HSE06@PBE predicts that a sheet of BiOCl has an electron affinity of 4.4 eV.
rev-vdW-DF2 predicts that a 2D form of SnS2 has an electron affinity of 5.7 eV.
LDA gives a 2D form of ordered GeS1.5Se0.5 an electron affinity of 6.0 eV.
LDA predicts that a 2D form of SnInBiTe4 (remark: doubtful) has an electron affinity of 5.1 eV.
r2SCAN predicts that a 2D form of CuCl2 (uniaxial ΔL/L_0 = -1.2% along the in-plane direction orthogonal to a shortest lattice vector) has an electron affinity of 6.3 eV.
PBEsol gives a 2D form of As5P (+1.5% equibiaxial in-plane strain) (remark: doubtful: the k-points may have missed a band edge, or a crossing of bands) an electron affinity of 3.9 eV.
r2SCAN gives a 2D form of GaB3N2P2 (ε_yy = +2%, other strain components zero, y in-plane and ⊥ shortest lattice vector) (remark: doubtful) an electron affinity of 3.4 eV.
HSE06 predicts that a 2D form of CdPb5O6 (remark: doubtful) has an electron affinity of 1.9 eV.